GGA-PBEsol predicts that a neutral Ga vacancy (V_Ga) (next to 2 Ni) in Ga4NiCa [Pmma] (24-atom cell) has an avg. 1NN radial relaxation around the defect (+ outward, − inward) of -0.022 Å and a largest host-atom relaxation distance of 0.174 Å.